Calculated properties

Q: What does HSE06 give for the (10-10) surface of TaAs (P63/mmc) (17.3 Å film)?
A: The DOS within ~0.2 eV of E_F is 0.438 states/eV per atom.

Q: What does LDA give for AlZr₄ (1 1 0) (No. 87) (film thickness 14.9 Å)?
A: The DOS within ~0.2 eV of E_F is 1.385 states/eV per atom.

Task: estimate the v2-sregTM result for CmPd3 (Pm-3m) (remark: not the ground state).
Answer: DOS within ~0.2 eV of E_F 0.393 states/eV per atom, average Fermi velocity 5.128 10⁵ m/s, near-E_F spin polarization 3.64 % and largest on-site spin moment 6.673 μB

Task: estimate the HSE06 result for Ga₄NiPd₂Ca (101̄0) (No. 166) (film thickness 6.0 Å).
Answer: DOS within ~0.2 eV of E_F 0.352 states/eV per atom

Task: estimate the PBEsol+SOC result for CdBa₂ (1 1 0) (No. 139) (film thickness 17.8 Å).
Answer: DOS within ~0.2 eV of E_F 1.111 states/eV per atom

Task: estimate the MGGAC result for the (110) surface of Fe3Ge (Fm-3m) (8.0 Å film).
Answer: DOS within ~0.2 eV of E_F 0.691 states/eV per atom, near-E_F spin polarization -39.20 % and largest on-site spin moment 2.964 μB

Q: What does vdW-DF3-opt2 give for InPdSr (0 0 1) (No. 62) (film thickness 4.2 Å) (remark: doubtful)?
A: The DOS within ~0.2 eV of E_F is 0.679 states/eV per atom.

Q: What does HSE06 give for Mg₃Ba (1 1 0) (No. 225) (film thickness 5.5 Å) (remark: doubtful)?
A: The DOS within ~0.2 eV of E_F is 0.760 states/eV per atom.

Task: estimate the PBEsol result for InCuPd₂Sc₄ (101̄0) (No. 166) (film thickness 6.8 Å).
Answer: DOS within ~0.2 eV of E_F 0.775 states/eV per atom

Q: What does HSE03 give for a film with its surfaces parallel to the (010) planes of Pd₅Fe (~11 Å thick)?
A: The DOS within ~0.2 eV of E_F is 0.509 states/eV per atom, the near-E_F spin polarization is -66.41 % and the largest on-site spin moment is 3.832 μB.

Task: estimate the HISS result for the (100) surface of La7Bi3N2 (Cmmm) (7.7 Å film).
Answer: DOS within ~0.2 eV of E_F 0.732 states/eV per atom

Task: estimate the HSE06 result for Rh₇Ir₂ (112̄0) (No. 162) (film thickness 9.3 Å).
Answer: DOS within ~0.2 eV of E_F 0.801 states/eV per atom

Task: estimate the PBEsol result for W₅Nb₂ (0001) (No. 166) (film thickness 6.4 Å).
Answer: DOS within ~0.2 eV of E_F 1.073 states/eV per atom

Task: estimate the r²SCAN result for PtIrLa₃ (1 0 0) (No. 12) (film thickness 14.2 Å).
Answer: DOS within ~0.2 eV of E_F 0.695 states/eV per atom

Task: estimate the LDA result for Ag₂CaTeSe₄ (1 1 0) (No. 74) (film thickness 8.5 Å).
Answer: DOS within ~0.2 eV of E_F 0.226 states/eV per atom

Task: estimate the HSE06 result for a film with its surfaces parallel to the (001) planes of In₂CuLa (about 11 Å thick, orientation given in the ordered crystal's axes, with cadmium in place of the outermost indium).
Answer: DOS within ~0.2 eV of E_F 0.561 states/eV per atom

Q: What does r²SCAN give for Ti₂Si (1 0 0) (No. 140) (film thickness 15.2 Å)?
A: The DOS within ~0.2 eV of E_F is 0.653 states/eV per atom.

Q: What does LDA give for the (100) surface of In2AsSb (C2/m) (13.5 Å film)?
A: The DOS within ~0.2 eV of E_F is 0.587 states/eV per atom.

Q: What does PBEsol give for the (10-10) surface of MoIr3 (P63/mmc) (4.7 Å film)?
A: The DOS within ~0.2 eV of E_F is 1.213 states/eV per atom.

Task: estimate the r²SCAN+SOC result for Ir (0001) (No. 194) (film thickness 6.6 Å).
Answer: DOS within ~0.2 eV of E_F 1.564 states/eV per atom

Q: What does HISS give for Ga₂ZrHf (1 1 0) (No. 109) (film thickness 8.1 Å)?
A: The DOS within ~0.2 eV of E_F is 0.534 states/eV per atom.

Q: What does PBEsol give for InGaAsSb (P4mm)?
A: The DOS within ~0.2 eV of E_F is 0.362 states/eV per atom and the average Fermi velocity is 8.315 10⁵ m/s.

Task: estimate the vdW-DF-C09 result for Sn₃Au₃K (1 0 0) (No. 59) (film thickness 11.6 Å).
Answer: DOS within ~0.2 eV of E_F 0.375 states/eV per atom

Q: What does r²SCAN+SOC give for the (11-20) surface of BaSrPtSi (R3m) (10.7 Å film)?
A: The DOS within ~0.2 eV of E_F is 0.738 states/eV per atom.